Simulation summary

| formula | system | theory | remark | intrinsic switching field from the maximum slope of the energy path, forward [MV/cm] | intrinsic E_c from the steepest slope of the path (backward) [MV/cm] |
|---|---|---|---|---|---|
| charge-compensated Y/Ce co-doped polar orthorhombic Hf₀.₅Zr₀.₅O₂ (Pca2_1) with Y on 6.25% and Ce on 3.12% of cation sites and vacancies on 1.56% of O sites | stress-free, one quasi-random Zr15Hf14Y2CeO63 cell, uniform polarization reversal with the polar and spacer layers swapping roles | DFT (r2SCAN) | the same calculation in r2SCAN+rVV10 missed its lab check; real films switch at far lower fields | 10.1 | 7.1 |